Crystal	Space group	Case	Theory	Remark	Density of electronic states g(E) within roughly 0.4 eV on either side of the Fermi level [states/eV per atom]
MnCoAl12	Amm2	neutral Al vacancy (next to 10 Al and 1 Mn), 42-atom cell	r2SCAN+rVV10	-	0.301
Ni15Sn4Sb	P4/mmm	Zn-on-Ni substitution (site 5 of 6), 3.33% Zn	r2SCAN	doubtful: the average over energy may be far from the value at the Fermi level itself, and can even change the other way	0.616